Computed values

With ωB97M-V with measured sublimation enthalpies and rev-vdW-DF2's formation energy of the solid, we obtain for the reaction Ti(N(CH3)2)3Cp(g) + 2/3 Si3H8(g) → TiSi2(s) + CpH(g) + 3 CH3NCH2(g) + 11/3 H2(g) (remark: this method missed its lab check) an enthalpy change of the reaction at 298 K of 2.61 eV. With ωB97M(2) with measured sublimation enthalpies, we obtain for the reaction 3 WOF4(g) + 3 CO(g) → W(s) + 2 WF6(g) + 3 CO2(g) (remark: the same calculation in ωB97M-V missed its lab check) an enthalpy change of the reaction at 298 K of -0.15 eV. Calculations on the gas-to-solid reaction forming one RuAl(s) from RuCl4(g) and 7/6 Al(CH3)3(g), with 1/6 AlCl3(g) and 7/2 CH3Cl(g) as by-products with CCSD(T) with measured sublimation enthalpies and rev-vdW-DF2's formation energy of the solid yield an enthalpy change of the reaction at 298 K of -3.65 eV. With ωB97M-V with measured sublimation enthalpies and rev-vdW-DF2's formation energy of the solid, we obtain for the reaction ScCp3(g) + 3/2 [AlCl3]2(g) + 6 H2(g) → Al3Sc(s) + 3 CpH(g) + 9 HCl(g) (remark: this method missed its lab check) an enthalpy change of the reaction at 298 K of 12.92 eV. With ωB97M-V with measured sublimation enthalpies, we obtain for the reaction Cu(P(CH3)3)(acac)(g) + Al(CH3)3(g) → Cu(s) + Al(acac)(CH3)2(g) + P(CH3)3(g) + CH3(g) (acac: acetylacetonate) (remark: this method missed its lab check) an enthalpy change of the reaction at 298 K of -0.66 eV. With CCSD(T) with measured sublimation enthalpies, we obtain for the reaction MoH2Cp2(g) + 10 O2(g) → Mo(s) + 10 CO2(g) + 6 H2(g) an enthalpy change of the reaction at 298 K of -43.29 eV. Calculations on the reaction Ni(EtCp)2(g) → Ni(s) + 2 cyclo[C(CHCH3)CHCHCHCH](g) + H2(g) with ωB97M(2) with measured sublimation enthalpies (remark: the same calculation in ωB97M-V missed its lab check) yield an enthalpy change of the reaction at 298 K of 2.49 eV. Calculations on the reaction Ir(cod)Cp(g) + 1/2 CH3OH(g) → Ir(s) + cod(g) + CpH(g) + 1/2 HCHO(g) (cod: 1,5-cyclooctadiene) with ωB97M-V with measured sublimation enthalpies (remark: this method missed its lab check) yield an enthalpy change of the reaction at 298 K of 0.63 eV. Calculations on the reaction Co(iPr-amd)2(g) + 7/18 (CH3)2NNH2(g) → Co(s) + 17/9 HiPr-amd(g) + 7/18 CH3NCH2(g) + 5/18 CH3CN(g) + 1/3 HCN(g) (HiPr-amd: N,N'-diisopropylacetamidine, iPr-amd: N,N'-diisopropylacetamidinate) with ωB97M(2) with measured sublimation enthalpies (remark: the same calculation in ωB97M-V missed its lab check) yield an enthalpy change of the reaction at 298 K of -0.11 eV. Calculations on the reaction Co(iPr-dad)2(g) + 2 SiH3Cl(g) → CoSi2(s) + 2 iPr-dad(g) + 2 H2(g) + 2 HCl(g) (iPr-dad: 1,4-diisopropyl-1,4-diazabutadiene) with ωB97M-V with measured sublimation enthalpies and rev-vdW-DF2's formation energy of the solid (remark: this method missed its lab check) yield an enthalpy change of the reaction at 298 K of 0.22 eV. With CCSD(T) with measured sublimation enthalpies and rev-vdW-DF2's formation energy of the solid, we obtain for Ni(CH2CHCH2)2(g) + 11 AlH(CH3)2(g) → NiAl3(s) + 2 Al(CH2CHCH2)(CH3)2(g) + 6 Al(CH3)3(g) + 11/2 H2(g) an enthalpy change of the reaction at 298 K of -6.95 eV. With ωB97M(2) with measured sublimation enthalpies and rev-vdW-DF2's formation energy of the solid, we obtain for the reaction Ni(iPr-amd)2(g) + AlI3(g) + 1/2 H2(g) → NiAl(s) + 2 CH3CH(CH3)NC(CH3)NC(CH3)CH3(g) + 3 HI(g) (iPr-amd: N,N'-diisopropylacetamidinate) (remark: the same calculation in ωB97M-V missed its lab check) an enthalpy change of the reaction at 298 K of 2.47 eV. Calculations on the reaction 1/2 [Cu(Me-amd)]2(g) + 7/6 [AlI3]2(g) + 7/2 H2(g) → CuAl2(s) + 1/3 AlH2(Me-amd)(g) + 2/3 CH3CHNCH3(g) + 2/3 HCN(g) + 7 HI(g) (Me-amd: N,N'-dimethylacetamidinate) with ωB97M(2) with measured sublimation enthalpies and rev-vdW-DF2's formation energy of the solid (remark: the same calculation in ωB97M-V missed its lab check) yield an enthalpy change of the reaction at 298 K of 8.05 eV. Calculations on the platinum film growth reaction Pt(CH2CHCH2)2(g) + 6 (CH3)2NNH2(g) → Pt(s) + 6 CH3NCH2(g) + 6 HCN(g) + 11 H2(g) with CCSD(T) with measured sublimation enthalpies yield an enthalpy change of the reaction at 298 K of 5.67 eV. Calculations on the reaction 5 Ti(C6H6)2(g) + 12 SiHCl3(g) → Ti5Si3(s) + 10 C6H6(g) + 9 SiCl4(g) + 6 H2(g) with ωB97M-V with measured sublimation enthalpies and rev-vdW-DF2's formation energy of the solid (remark: this method missed its lab check) yield an enthalpy change of the reaction at 298 K of -10.35 eV. With CCSD(T) with measured sublimation enthalpies and rev-vdW-DF2's formation energy of the solid, we obtain for the reaction of gaseous Mo(C6H6)2 with 8 SiHCl3(g) to give solid MoSi2, 2 C6H6(g), 6 SiCl4(g) and 4 H2(g) an enthalpy change of the reaction at 298 K of -3.31 eV. Calculations on the reaction 2 Ni(dmap)2(g) + 7 Al(CH3CH(CH2)CH3)3(g) → Ni2Al3(s) + 4 Al(CH3CH(CH2)CH3)2(dmap)(g) + 13 CH3C(CH2)CH3(g) + 13/2 H2(g) (dmap: 1-dimethylamino-2-propoxide) with CCSD(T) with measured sublimation enthalpies and rev-vdW-DF2's formation energy of the solid yield an enthalpy change of the reaction at 298 K of -2.52 eV.